ZnTe (F-43m), interstitial H, charge -1, no free-carrier scattering, 1e20 defects/cm³ by PBEsol (partly with r2SCAN force constants) + T-matrix and Boltzmann transport (remark: the same calculation in r2SCAN missed its lab check on dopants that give free carriers; the defect's scattering is probably a little low; rough, as an atom is too loosely held to be harmonic) -> LTC at 300 K with the defect modelled as massless and altering only the interatomic force constants 7.54 W/(m K)